Simulation summary

* bixbyite In2O3(111) with a bridging hydroxyl coverage of 3.4 OH/nm², reaction O-H* + (O)2InMe* → (O)3In* + CH4 (later ligand exchange; following O-H* + InMe3 → O-InMe2* + CH4 and then O-H* + O-InMe2* → (O)2InMe* + CH4; the grafted In is bonded to three O of the surface), periodic surface cell, 1.78 nm²: RPBE//r2SCAN+rVV10 (remark: not checked against measurements; charge probably enters the slab's conduction band, so it's sensitive to the k-mesh and method; may be largely strain) desorption energy of the volatile product -0.08 eV
* (01-12)-oriented InF3 surface, ligand transfer F* + CCl4 → Cl* + CFCl3, which hands Cl to a top In atom (originally bonded to 6 F), 1.17 nm^2 surface supercell: rev-vdW-DF2//r2SCAN+rVV10 (remark: r2SCAN+rVV10 missed its lab check on barriers; the saddle may be that of another motion) energy barrier from the adsorbed state 0.97 eV, transition-state energy relative to the separated reactants 0.67 eV, reverse reaction barrier with the products still adsorbed 1.09 eV
* Sc-V co-doped Pbcn HfO2 (3.12 cat.% Sc, 3.12 cat.% V), 0 GPa, Hf30ScVO64 quasirandom supercell, single configuration: PBEsol (remark: not checked against measurements) total energy relative to the ferroelectric orthorhombic phase (Pca21) 45.9 meV per formula unit
* O interstitial near the amorphous HfO2/amorphous In3GaZn2O8 interface, interface 1, depth 5.1 Å into a-HfO2, CN(Hf) = 3 and CN(O) = 1 for charge +2, CN(Hf) = 3 for charge -2: HISS (remark: one site in one model; the defect moves or rebonds away from this site; a charge may be bound only by the small cell; the same calculation in HSE06 missed its lab check) effective correlation energy U_eff at charge state +1 -0.35 eV
* amorphous Ga-Zn-O with Ga:Zn = 2:1, O atom (bonded to 2 Ga; 2.21 Å from the defect) at an O vacancy (charge +2; the missing O was bonded to 2 Ga and 1 Zn; nearest metals Zn at 2.2 Å, Ga at 2.7 Å, Ga at 3.3 Å, Ga at 3.5 Å and Zn at 3.5 Å): r2SCAN (remark: such values missed their lab check; a learned potential made the glass) ¹⁷O quadrupole coupling constant (C_Q) 4.75 MHz, electric field gradient asymmetry parameter 0.52
* orthorhombic Ni2Si [Pnma, No. 62], W atom occupying a Ni lattice site, lowest-energy inequivalent site: r2SCAN (remark: not checked against measurements) solution energy of W relative to bulk W and bulk Ni 1.55 eV
* H3O⁺-mediated hydrolysis of the Si–O bond of Si(OH)3-OH in water, no additional explicit H2O molecules, 1 mol/L etchant, associative route: DLPNO-CCSD(T)/CBS//B3LYP-D4 plus ωB97M-V/SMD solvation (remark: this method missed its lab check; the change with temperature is unreliable; with so few waters the barrier may be far off) log10 of the pseudo-first-order Eyring rate constant per bond in s⁻¹ at 80 °C and 1 mol/L etchant 4.9, log10 of the pseudo-first-order Eyring rate constant per bond in s⁻¹ at 160 °C and 1 mol/L etchant 5.5
* inward diffusion of C at the Al-terminated Al3Ti(110) surface, 1.4 C atoms/nm², from its most stable site on the surface to that up to 2.15 Å deep: r2SCAN+rVV10 on rescaled rev-vdW-DF2 geometries (remark: not checked against measurements) overall barrier height excluding zero-point energy 0.57 eV
* amorphous Ga-Zn-O with Ga:Zn = 1:2, O atom (bonded to 2 Ga and 1 Zn; 3.06 Å from the defect) at an O vacancy (charge 0; the missing O was bonded to 1 Ga and 3 Zn; nearest metals Zn at 1.5 Å, Ga at 1.7 Å, Zn at 2.2 Å, Zn at 2.2 Å and Zn at 3.3 Å): r2SCAN (remark: not checked against measurements; a learned potential made the glass; with the core hole its sign may differ) initial-state chemical shift of the O 1s binding energy from its mean in the defect-free film -0.23 eV, initial-state ΔBE(O 1s) vs. the same atom without the defect -0.22 eV
* (110)-oriented CuCl surface, reaction Cu* + NMe3(g) → Cu(NMe3)* at a top Cu atom (originally bonded to 3 Cl), 1.60 nm^2 surface supercell: RPBE//r2SCAN+rVV10 (remark: not checked against measurements; the whole slab distorted, so it may not be the real surface) reaction energy of the ligand's uptake -0.04 eV
* AlN, Zr atom occupying an Al lattice site paired with an O atom occupying a N lattice site, q = -1, S = 1/2, approximate Cs symmetry: DD-PBE0 on HSE06 geometries total aluminum spin population 0.26 electrons, total nitrogen spin population 0.23 electrons, total oxygen spin population 0.01 electrons, total zirconium spin population 0.50 electrons
* near-interface Ga vacancy, SiO2 on the polar faces of Al0.25Ga0.75N, 0.8 Å into the Al0.25Ga0.75N from interface 1, the metal face, (0001), of Al0.25Ga0.75N against SiO2, at a site bonded to 3 N + 1 O, Fermi level at the VBM of Al0.25Ga0.75N, against α-Ga: HISS (remark: one site in one model; includes a wider rearrangement of the stack; a hybrid's energy for a metal is a doubtful reference; not checked against measurements) E_form(q = +2) 1.53 eV, E_form(q = +1) 3.84 eV, E_form(q = 0) 6.67 eV, E_form(q = -2) 11.77 eV